First-principles data

PBEsol predicts that YRuAl [#187] has an electronic density of states near the Fermi level (within about 0.2 eV) of 0.644 states/eV per atom, an average electron speed at the Fermi level of 4.759 10⁵ m/s, a modulus of rigidity (Hill average) of 35.55 GPa, a Hill Young's modulus E$_{H}$ of 96.08 GPa, a single-crystal elastic constant C11 of 189.9 GPa and a single-crystal elastic constant C12 of 131.7 GPa.

r2SCAN gives NiAs-type SnCu an electronic density of states near the Fermi level (within about 0.2 eV) of 0.317 states/eV per atom, an average electron speed at the Fermi level of 11.88 10⁵ m/s, a Drude plasma energy ħω_p averaged over directions of 8.311 eV, an ω$_{p}$ (basal plane) of 8.618 eV, a c-axis unscreened plasma energy of 7.660 eV and a direction-averaged ρλ of 9.067 10⁻¹⁶ Ω m².

vdW-DF2 predicts that La$_{2}$ZrScGe$_{2}$ [#71] (at 2 GPa) has an electronic density of states near the Fermi level (within about 0.2 eV) of 1.363 states/eV per atom.

PBEsol gives In2Ga2N3As [Pmm2] (+2.4% biaxial strain in the (010) plane) an electronic density of states near the Fermi level (within about 0.2 eV) of 0.137 states/eV per atom, an E$_{strain}$ of 12.07 meV atom⁻¹ and an average of the two in-plane principal stresses (tension taken as positive) of 4.841 GPa.

rSCAN predicts that Au$_{7}$Si [#225] has an electronic density of states near the Fermi level (within about 0.2 eV) of 0.265 states/eV per atom.

WC predicts that Fe [#225] (at 2.5 GPa) (remark: doubtful) has an electronic density of states near the Fermi level (within about 0.2 eV) of 1.603 states/eV per atom and an average electron speed at the Fermi level of 3.776 10⁵ m/s.

PBEsol gives ScSi2 [P6/mmm] an electronic density of states near the Fermi level (within about 0.2 eV) of 0.569 states/eV per atom, an average electron speed at the Fermi level of 6.246 10⁵ m/s, a Drude plasma energy ħω_p averaged over directions of 6.593 eV, an ω$_{p}$ (basal plane) of 7.077 eV, a c-axis unscreened plasma energy of 5.497 eV and a direction-averaged ρλ of 8.147 10⁻¹⁶ Ω m².

r²SCAN+SOC predicts that MgZr$_{3}$Cu$_{2}$NiAl$_{2}$ [#38] has an electronic density of states near the Fermi level (within about 0.2 eV) of 0.602 states/eV per atom.

HSE06+D3(BJ) predicts that Hf$_{3}$SSe$_{2}$Te$_{3}$ [#156] (-1.5% biaxial strain in the (0001) plane) has an electronic density of states near the Fermi level (within about 0.2 eV) of 0.148 states/eV per atom and an average of the two in-plane principal stresses (tension taken as positive) of -1.933 GPa.

WC predicts that YCuIn$_{3}$ [#107] has an electronic density of states near the Fermi level (within about 0.2 eV) of 0.232 states/eV per atom.

rVV10 predicts that Hf$_{2}$ZrSe$_{4}$Te$_{2}$ [#156] has an electronic density of states near the Fermi level (within about 0.2 eV) of 0.222 states/eV per atom, a modulus of rigidity (Hill average) of 20.05 GPa, a Hill Young's modulus E$_{H}$ of 49.78 GPa, a single-crystal elastic constant C11 of 88.15 GPa, a single-crystal elastic constant C12 of 18.65 GPa and a single-crystal elastic constant C13 of 12.75 GPa.

HSE06 predicts that WPt$_{3}$ [#221] (on the lattice of WNi3) has an electronic density of states near the Fermi level (within about 0.2 eV) of 0.969 states/eV per atom and an average electron speed at the Fermi level of 4.508 10⁵ m/s.

r2SCAN gives ZrTa [P4/nmm] an electronic density of states near the Fermi level (within about 0.2 eV) of 1.250 states/eV per atom, an average electron speed at the Fermi level of 3.983 10⁵ m/s, a Drude plasma energy ħω_p averaged over directions of 5.584 eV, an ω$_{p}$ (basal plane) of 6.102 eV, a c-axis unscreened plasma energy of 4.368 eV and a direction-averaged ρλ of 7.413 10⁻¹⁶ Ω m².

r²SCAN+SOC predicts that L12 Pt$_{3}$In [#221] has an electronic density of states near the Fermi level (within about 0.2 eV) of 0.686 states/eV per atom and an average electron speed at the Fermi level of 3.602 10⁵ m/s.

rVV10 gives Ga$_{2}$Se$_{2}$Te [#160] (on the lattice of Sb2Se2Te) an electronic density of states near the Fermi level (within about 0.2 eV) of 0.507 states/eV per atom.

r2SCAN predicts that HfPdCuSi$_{2}$ [#119] has an electronic density of states near the Fermi level (within about 0.2 eV) of 0.252 states/eV per atom, a Drude plasma energy ħω_p averaged over directions of 4.504 eV, an ω$_{p}$ (basal plane) of 4.489 eV, a c-axis unscreened plasma energy of 4.532 eV, a direction-averaged ρλ of 16.60 10⁻¹⁶ Ω m² and a ρ$_{0λ}$ within the basal plane of 17.26 10⁻¹⁶ Ω m².

r2SCAN gives MgIn$_{3}$ [#221] an electronic density of states near the Fermi level (within about 0.2 eV) of 0.356 states/eV per atom, an average electron speed at the Fermi level of 13.54 10⁵ m/s, a modulus of rigidity (Hill average) of 9.42 GPa, a Hill Young's modulus E$_{H}$ of 26.44 GPa, a single-crystal elastic constant C11 of 57.92 GPa and a single-crystal elastic constant C12 of 39.26 GPa.

r2SCAN gives Nb2AlC [R-3m] (+3% biaxial strain in the (0001) plane) an electronic density of states near the Fermi level (within about 0.2 eV) of 0.485 states/eV per atom, an average electron speed at the Fermi level of 4.644 10⁵ m/s, an E$_{strain}$ of 24.55 meV atom⁻¹ and an average of the two in-plane principal stresses (tension taken as positive) of 8.731 GPa.

HSE06 gives YCoAl$_{2}$ [#63] (on the lattice of YCoIn2) an electronic density of states near the Fermi level (within about 0.2 eV) of 0.467 states/eV per atom.

PBEsol predicts that AgCu$_{2}$AlS$_{4}$ [#121] has an electronic density of states near the Fermi level (within about 0.2 eV) of 0.716 states/eV per atom, a modulus of rigidity (Hill average) of 15.50 GPa, a Hill Young's modulus E$_{H}$ of 43.86 GPa, a single-crystal elastic constant C11 of 95.30 GPa, a single-crystal elastic constant C12 of 85.75 GPa and a single-crystal elastic constant C13 of 77.77 GPa.

PBEsol predicts that Y$_{2}$ZrNiCu$_{2}$Al$_{3}$ [#38] has an electronic density of states near the Fermi level (within about 0.2 eV) of 0.787 states/eV per atom, a modulus of rigidity (Hill average) of 37.82 GPa, a Hill Young's modulus E$_{H}$ of 101.2 GPa, a ν$_{VRH}$ of 0.338, a polycrystalline longitudinal elastic wave velocity v$_{l}$ of 5.233 km s⁻¹ and an aggregate shear-wave velocity V$_{S}$ of 2.586 km s⁻¹.

r²SCAN+SOC predicts that ordered Sn$_{0.4}$Si$_{0.6}$ [#44] (on the lattice of Ge2Si3) has an electronic density of states near the Fermi level (within about 0.2 eV) of 0.073 states/eV per atom.

HSE06 gives TiRh$_{2}$Ge$_{2}$ [#139] (+2% biaxial strain in the (001) plane) an electronic density of states near the Fermi level (within about 0.2 eV) of 0.430 states/eV per atom, an E$_{strain}$ of 10.67 meV atom⁻¹ and an average of the two in-plane principal stresses (tension taken as positive) of 5.051 GPa.

r²SCAN+SOC gives WMoRuPt [#40] (on the lattice of NbMoRuPt) an electronic density of states near the Fermi level (within about 0.2 eV) of 0.723 states/eV per atom.

LDA predicts that Mn2Ge [P63/mmc] (+1% biaxial strain in the (0001) plane) has an electronic density of states near the Fermi level (within about 0.2 eV) of 1.002 states/eV per atom, a spin polarisation in the vicinity of the Fermi level of -27.67 % and a max. atomic spin moment m$_{s}$ of 2.707 μ_B.

r2SCAN predicts that CGe$_{4}$Si [#156] has an electronic density of states near the Fermi level (within about 0.2 eV) of 0.072 states/eV per atom.

HISS gives Hf5Al [Cmmm] an electronic density of states near the Fermi level (within about 0.2 eV) of 0.697 states/eV per atom.

HSE06 predicts that NbRh$_{3}$Ge$_{2}$ [#123] has an electronic density of states near the Fermi level (within about 0.2 eV) of 0.527 states/eV per atom.

r2SCAN predicts that BaAu5Zn [I-4m2] (remark: doubtful) has an electronic density of states near the Fermi level (within about 0.2 eV) of 0.347 states/eV per atom.

PBEsol gives Zr$_{2}$AuAg [#47] an electronic density of states near the Fermi level (within about 0.2 eV) of 0.995 states/eV per atom, an average electron speed at the Fermi level of 4.526 10⁵ m/s, a Drude plasma energy ħω_p averaged over directions of 6.417 eV and a direction-averaged ρλ of 6.911 10⁻¹⁶ Ω m².

SCAN gives HfNbP$_{2}$ [#160] an electronic density of states near the Fermi level (within about 0.2 eV) of 0.526 states/eV per atom and an average electron speed at the Fermi level of 4.433 10⁵ m/s.

WC gives VWP$_{2}$ [#164] an electronic density of states near the Fermi level (within about 0.2 eV) of 0.458 states/eV per atom and an average electron speed at the Fermi level of 4.031 10⁵ m/s.